First-principles data

At the r²SCAN level, BPt3Sm (P4mm) shows a worst-axis resistivity scaling figure of merit ρ_0 × λ of 30.4 ×10⁻¹⁶ Ω m².
According to r²SCAN, ordered AgIn0.5Ga1.5 (R-3m) has a worst-axis resistivity scaling figure of merit ρ_0 × λ of 14.9 ×10⁻¹⁶ Ω m².
At the r²SCAN level, Sc3RhSi3 (Pnma) shows a worst-axis resistivity scaling figure of merit ρ_0 × λ of 43.2 ×10⁻¹⁶ Ω m² and a degree of spin polarization of the current of 10 %.
According to r²SCAN, Zr2Ti3Si4 (P21/c) has a worst-axis resistivity scaling figure of merit ρ_0 × λ of 25.4 ×10⁻¹⁶ Ω m².
According to r²SCAN, Au3Ti4V (P4/mmm) has a worst-axis resistivity scaling figure of merit ρ_0 × λ of 25.9 ×10⁻¹⁶ Ω m² and a degree of spin polarization of the current of 7 %.
According to r²SCAN, AlNi3Ti2 (Cmmm) has a worst-axis resistivity scaling figure of merit ρ_0 × λ of 24.2 ×10⁻¹⁶ Ω m².
According to r²SCAN, AgAl2Ga6 (P-6m2) has a worst-axis resistivity scaling figure of merit ρ_0 × λ of 7.76 ×10⁻¹⁶ Ω m².
According to r²SCAN, LiAmO2 (Pnma) has a worst-axis resistivity scaling figure of merit ρ_0 × λ of 191 ×10⁻¹⁶ Ω m² and a degree of spin polarization of the current of 100 %.
At the r²SCAN level, Mg2ZrPt (Cmcm) shows a worst-axis resistivity scaling figure of merit ρ_0 × λ of 19.9 ×10⁻¹⁶ Ω m².
At the r²SCAN level, MnNiSi (P-62m) shows a worst-axis resistivity scaling figure of merit ρ_0 × λ of 29.6 ×10⁻¹⁶ Ω m² and a degree of spin polarization of the current of 63 %.
According to r²SCAN, Ge2IrMg8 (C2/m) has a worst-axis resistivity scaling figure of merit ρ_0 × λ of 62.5 ×10⁻¹⁶ Ω m².
According to r²SCAN, Pd3PtSc4 (R-3m) has a worst-axis resistivity scaling figure of merit ρ_0 × λ of 9.64 ×10⁻¹⁶ Ω m².
At the r²SCAN level, InSn2S4 (Cmmm) shows a worst-axis resistivity scaling figure of merit ρ_0 × λ of 29.4 ×10⁻¹⁶ Ω m².
At the r²SCAN level, Ni2Sc3Si3 (Cmcm) shows a worst-axis resistivity scaling figure of merit ρ_0 × λ of 45.9 ×10⁻¹⁶ Ω m².
According to r²SCAN, NiCuAs2 (P-3m1) has a worst-axis resistivity scaling figure of merit ρ_0 × λ of 15.3 ×10⁻¹⁶ Ω m².
At the r2SCAN+U level, F5Ni2 (C2/m) shows a worst-axis resistivity scaling figure of merit ρ_0 × λ of 93.7 ×10⁻¹⁶ Ω m² and a degree of spin polarization of the current of 100 %.
According to r²SCAN, GaGe3La2Pd4 (P-4m2) has a worst-axis resistivity scaling figure of merit ρ_0 × λ of 30.0 ×10⁻¹⁶ Ω m².
According to r²SCAN, CrGaNi6 (P4/mmm) has a worst-axis resistivity scaling figure of merit ρ_0 × λ of 16.5 ×10⁻¹⁶ Ω m² and a degree of spin polarization of the current of 7 %.
According to r²SCAN, B6MoNb2 (P6/mmm) has a worst-axis resistivity scaling figure of merit ρ_0 × λ of 9.48 ×10⁻¹⁶ Ω m².
According to r²SCAN, NiS6Ti3 (P-31c) has a worst-axis resistivity scaling figure of merit ρ_0 × λ of 38.3 ×10⁻¹⁶ Ω m² and a degree of spin polarization of the current of -28 %.
According to r²SCAN, NbNi12Sn3 (P4/mmm) has a worst-axis resistivity scaling figure of merit ρ_0 × λ of 117 ×10⁻¹⁶ Ω m².
At the r2SCAN+rVV10 level, Ca2In4Bi3 (C2/m) shows a worst-axis resistivity scaling figure of merit ρ_0 × λ of 26.1 ×10⁻¹⁶ Ω m².
According to r²SCAN, Al5PdSc6 (Cmmm) has a worst-axis resistivity scaling figure of merit ρ_0 × λ of 40.0 ×10⁻¹⁶ Ω m².
According to r²SCAN, Ag2Ba2Pd (C2/m) has a worst-axis resistivity scaling figure of merit ρ_0 × λ of 38.3 ×10⁻¹⁶ Ω m².
According to r²SCAN, ordered TiFeNiGa0.5Al0.5 (P-4m2) has a worst-axis resistivity scaling figure of merit ρ_0 × λ of 16.2 ×10⁻¹⁶ Ω m².
According to r²SCAN, CoCu2RhSc4 (R-3m) has a worst-axis resistivity scaling figure of merit ρ_0 × λ of 13.9 ×10⁻¹⁶ Ω m² and a degree of spin polarization of the current of 30 %.
According to r²SCAN, Rh6In2C (P4/mmm) has a worst-axis resistivity scaling figure of merit ρ_0 × λ of 12.4 ×10⁻¹⁶ Ω m².
At the r²SCAN level, Ge4Ir3NiSr2 (P-4m2) shows a worst-axis resistivity scaling figure of merit ρ_0 × λ of 54.8 ×10⁻¹⁶ Ω m² and a degree of spin polarization of the current of 8 %.
According to r2SCAN+rVV10, LaPY2 (R-3m) has a worst-axis resistivity scaling figure of merit ρ_0 × λ of 38.3 ×10⁻¹⁶ Ω m².
According to r²SCAN, Sc2Cr2C3 (C2/m) has a worst-axis resistivity scaling figure of merit ρ_0 × λ of 59.0 ×10⁻¹⁶ Ω m².
According to r²SCAN, La6PtSn2 (P-62m) has a worst-axis resistivity scaling figure of merit ρ_0 × λ of 59.5 ×10⁻¹⁶ Ω m².
According to r²SCAN, MnNa3Se6V2 (C2/m) has a worst-axis resistivity scaling figure of merit ρ_0 × λ of 286 ×10⁻¹⁶ Ω m² and a degree of spin polarization of the current of 100 %.